Simulation summary

F-covered amorphous HfO2 (6.7 F atoms/nm²), ligand transfer F* + SiCl2(CH3)2 → Cl* + SiFCl(CH3)2, which hands Cl to a top Hf atom (originally bonded to 5 F and 1 O), periodic surface cell, 1.19 nm² in area by rev-vdW-DF2//r²SCAN+rVV10 (remark: r2SCAN+rVV10 missed its lab check on barriers; a higher saddle may lie on the way; one patch of a glass that a learned potential made; the barrier may be largely the molecule's release from another site; the surface is metastable, as it has a lower form) => activation barrier (from the adsorbed state) 1.07 eV, transition-state energy (relative to the separated reactants) 0.26 eV, reverse barrier (from the adsorbed products) 0.83 eV, overall barrier (largest rise from any state to a later one, desorption included) 1.07 eV
otherwise clean Si(001)-2×1, with its top layer of Ge, reaction SiHCl* → SiH* + Cl* (decomposition of an adsorbed fragment; the group's Cl moves to a surface Ge atom that is three or more bonds from its site) bridging neighbouring atoms of two dimers in one row (Ge and Ge), 2.36 nm² cell by HSE06-D3(BJ)//r²SCAN+rVV10 (remark: r2SCAN+rVV10 missed its lab check on barriers; a state with two lone dangling bonds may have a lower, spin-polarized form) => activation barrier (from the start of the path) 1.05 eV, reverse barrier 0.75 eV
amorphous TiO2 with 4.1 OH per nm², reaction C2H5O* → C2H4 + O* + H* at a full inhibitor layer of ethanol (bound by EtOH + OH* → C2H5O* + H2O; 4.1 per nm²), 1.46 nm² cell by ωB97M-V//r²SCAN+rVV10 (remark: r2SCAN+rVV10 missed its lab check on layers' densities and losses; one patch of a glass that a learned potential made) => activation barrier 1.75 eV, reaction energy (to the adsorbed products) 0.21 eV, reaction energy (to the separated products) 0.70 eV, desorption energy of the gaseous product 0.49 eV
Ge(100)-(2×1), with one H on each dimer atom, reaction Ge-H* + Hf(NEtMe)4 → Ge-Hf(NEtMe)3* + HNEtMe (ligand exchange on a hydrogen-ended surface), 1.28 nm² cell by ωB97M-V//r²SCAN+rVV10 (remark: not checked against measurements; a lower path may exist) => activation barrier (from the adsorbed state) 0.58 eV, transition-state energy (relative to the separated reactants) -0.42 eV, reverse barrier (from the adsorbed products) 0.73 eV, overall barrier (largest rise from any state to a later one, desorption included) 0.58 eV
a-SiO2 with an OH site density of 4.1 sites/nm², reaction WF6 → WF5* + F* (opening one of the surface's Si-O bonds), 1.45 nm² of surface per supercell by r²SCAN+rVV10 (remark: this method missed its lab check on barriers; one patch of a glass that a learned potential made; the slab has a lower form) => activation barrier (from the adsorbed state) 0.85 eV, transition-state energy (relative to the separated reactants) 0.28 eV
amorphous SiCN:H dielectric whose H atomic fraction is 21% (represented by Si46N32C26H28), reaction Si-C + H2O → Si-OH + H-C of one molecule with one Si-C bond, for the bond that gave the lowest TS in the search by r²SCAN on r²SCAN+rVV10 geometries (remark: barely checked against measurements; the glass is a bond-switching model; this glass's gap and easiest reactions may be those of defects; probably about 0.2 eV too low, to judge by coupled cluster on molecules) => activation barrier (from the molecule's lowest state beside the bond) 0.66 eV
bare Ir(111), reaction Cl* + AlMe2* → AlMe2Cl (ligand's removal by a reducing agent's fragment; following AlMe2Cl → AlMe2* + Cl*; the grafted Al is bonded to three Ir of the surface), 1.02 nm² cell by rev-vdW-DF2//r²SCAN+rVV10 (remark: not checked against measurements) => activation barrier 0.14 eV, reverse barrier (from the adsorbed products) 0.25 eV, overall barrier (largest rise from any state to a later one, desorption included) 1.98 eV
clean InAs(110) surface, reaction Te (adatom) + As (top layer) → Te (top layer) + As (adatom) (an adatom's exchange into the top layer), slab model with a 1.57 nm² lateral cell by RPBE//r²SCAN+rVV10 (remark: not checked against measurements; a lower path may exist) => activation barrier 1.08 eV, reverse barrier 0.82 eV
Si(001)-(2×1) with SB steps lacking rebonded edge atoms and H passivation away from the reaction site, reaction SnH4(g) → SnH3* + H* (dissociative adsorption) at two neighbouring atoms of a step's edge (bare Si and bare Si), slab model with a 4.73 nm² lateral cell by r²SCAN+rVV10 (remark: this method missed its lab check on barriers; a barrierless path may exist; a spin crossing wasn't calculated; its electronic state is in doubt) => activation barrier (from the adsorbed state) 0.03 eV, transition-state energy (relative to the separated reactants) -0.22 eV, reverse barrier 2.39 eV, overall barrier (largest rise from any state to a later one) 0.03 eV
TiN(111), with a full layer of O in the places of the next N, and H on one O in three, etch step *Ti + *OH + HCl(g) → *Ti-Cl + H2O(g) (HCl turning OH into H2O), periodic surface cell, 0.93 nm² in area by RPBE//r²SCAN+rVV10 (remark: not checked against measurements; a lower path may exist; a structure isn't fully relaxed; a surface atom is also pulled from its site) => activation barrier (from the adsorbed state) 2.14 eV, transition-state energy (relative to the separated reactants) 1.97 eV, reverse barrier (from the adsorbed products) 0.89 eV
a-Al2O3 with an OH site density of 7.2 sites/nm², reaction PH3 → PH2* + H* (with the H going to the surface's O), 1.11 nm² of surface per supercell by rev-vdW-DF2//r²SCAN+rVV10 (remark: r2SCAN+rVV10 missed its lab check on barriers; includes a surface proton's move; one patch of a glass that a learned potential made; other bonds change too; the slab has a lower form) => activation barrier (from the adsorbed state) 1.32 eV
ruthenium (0001) surface with an ordered (2×2) oxygen adlayer in hcp hollows at 1/4 monolayer coverage, reaction HfCl4 → HfCl3* + Cl*, 1.01 nm² of surface per supercell by rev-vdW-DF2//r²SCAN+rVV10 (remark: r2SCAN+rVV10 missed its lab check on barriers) => activation barrier (from the adsorbed state) 0.39 eV, transition-state energy (relative to the separated reactants) -1.90 eV